{"formula": "ordered InTe0.5S0.5", "sg": "Pmn2_1", "xc": "rMS-RPBEl", "calculated minimum direct energy gap [eV]": 1.244}